Simulation summary

crystal & symmetry & case & method & computed direct band gap [eV] & expt. \\
\hline
In$_{3}$P$_{2}$Sb & I$\bar{4}$m2, #119 & - & MS2 & 0.268 & - \\
SnZrHf$_{2}$O$_{8}$ & Cmmm, #65 & at 1.5 GPa & HSE06@PBE & 4.570 & - \\
SnHfCl$_{8}$ & P2, #3 & -3% uniaxial strain along [100] & PBE+D3(BJ) & 2.514 & - \\
Sc$_{2}$PbB$_{2}$O$_{7}$ & R32, #155 & +1% uniaxial strain along [0001] & WC & 4.224 & - \\
InGa2AlO6 & R3 & +3% uniaxial strain along [0001] & PBEsol & 2.568 & - \\
tetragonal barium titanate & - & - & LDA (VWN) & 2.291 & smallest direct gap = 3.05 eV (298 K, optical absorption) \\
AlBNP & P$\bar{6}$m2, #187 & -2.4% biaxial strain in the (0001) plane & PBE+D3(BJ) & 0.915 & - \\
Sn$_{3}$S$_{2}$Se$_{4}$ & P3m1, #156 & - & HSE06@PBE & 1.654 & - \\